Computed values

crystal	space group	method	remark	energy relative to the P2 order [meV/atom]
orthorhombic ordered In0.5Al0.25Ga0.25P0.5As0.5	No. 46	B3LYP	doubtful: it includes the strain energy of another functional's geometry	5.804
monoclinic SnZrHf2S8	No. 12	HSE06+D3(BJ)	doubtful: it includes the strain energy of another functional's geometry	-0.035